First-principles data

wurtzite GaN with 8.33% Y on the cation sublattice, (0001) monodomain film, in-plane biaxial strain -1%, a single quasi-random Ga44Y4N48 configuration
functional: r²SCAN+rVV10
frozen-ion piezoelectric stress coefficient e33: -0.91 C/m²
e33, ionic part: 1.87 C/m²
clamped-ion C33: 438 GPa